Crystal	Symmetry	Case	Method	Result
CdPPt5	P4/mmm	Ga_{Cd} defect, 1/4 substitution	DFT-PBEsol	density of states within about 0.4 eV of the Fermi level 0.392 states/eV per atom
CdIn4Sn4	Cm	-	DFT-r2SCAN	density of states within about 0.4 eV of the Fermi level 0.474 states/eV per atom
CuRh3	C2/m	-	DFT-PBEsol	density of states within about 0.4 eV of the Fermi level 1.457 states/eV per atom
V8W	I4/mmm	Mn_{V} defect (14-fold site), 1/24 substitution	DFT-HSE06	density of states within about 0.4 eV of the Fermi level 0.995 states/eV per atom
ordered Sn0.1875Ge0.8125	Cm	Vac_{Ge}⁰ defect (site 4 of 13), supercell of 48 atoms	DFT-PBEsol	density of states within about 0.4 eV of the Fermi level 0.164 states/eV per atom
Sn2SSe2Te	Imm2	-	DFT-r2SCAN	density of states within about 0.4 eV of the Fermi level 0.148 states/eV per atom
ordered Ta0.5Nb0.5Co2	Cmc2_1	-	DFT-r2SCAN	density of states within about 0.4 eV of the Fermi level 1.177 states/eV per atom; spin polarisation near the Fermi level -17.28 %; largest spin moment on one atom 1.741 μB
Ir6MoV	P-6m2	Cu_{Ir} defect (site 2 of 2), 8.33% Cu-doped	DFT-r2SCAN	density of states within about 0.4 eV of the Fermi level 0.588 states/eV per atom
Al4AsN2P	P3m1	C_{As} defect, 1/4 substitution	DFT-PBEsol	density of states within about 0.4 eV of the Fermi level 0.098 states/eV per atom
NbTa4Mo	P-1	-	DFT-r2SCAN	density of states within about 0.4 eV of the Fermi level 1.000 states/eV per atom
HfZrCu2Sn4	P4mm	-	rVV10	density of states within about 0.4 eV of the Fermi level 0.424 states/eV per atom
Ni7Sn	Fm-3m	neutral Ni vacancy (next to 12 Ni), 32-atom cell	DFT-PBEsol	density of states within about 0.4 eV of the Fermi level 1.315 states/eV per atom; spin polarisation near the Fermi level -42.56 %; net spin moment of the cell 10.93 μB; largest spin moment on one atom 0.693 μB